Simulation summary

At the r2SCAN meta-GGA level, interstitial O near the interface of amorphous La2O3 on amorphous SiO2 (3.3 Å into the amorphous La2O3 from interface 1, bonded to 3 La + 1 O at charge 0, bonded to 4 La at charge -2) (remark: one site in one model; shallow levels aren't counted; the defect moves or rebonds away from this site) shows a stable charge state at the a-La<sub>2</sub>O<sub>3</sub> VBM of 0.00 e and a stable charge state at the CBM of amorphous La<sub>2</sub>O<sub>3</sub> of -2 e. At the harmonic transition-state theory on rev-vdW-DF2 level, the loss of one H atom from adsorbed CH<sub>2</sub>CHCHCH<sub>2</sub> to the Hf/N-terminated HfN(100) surface, leaving CH<sub>2</sub>CHCHCH* and H* (remark: this method missed its lab check on barriers) shows a log10(k<sub>f</sub>/s⁻¹) at 200 °C of -3.4, a log10(k<sub>f</sub>/s⁻¹) at 300 °C of -0.4, a log10(k<sub>f</sub>/s⁻¹) at 400 °C of 1.6, a 300 °C reverse rate constant per site at unit coverages, log10(k/s⁻¹) of 5.4 and a log10 of the reaction probability per incident gas molecule at 300 °C of 0.0.